Computed values

Q: What does PET-OMat-S (machine-learned potential) give for GaAlTe3 (space group Cc) (remark: without LO-TO splitting)?
A: The top optical phonon is 337 cm-1.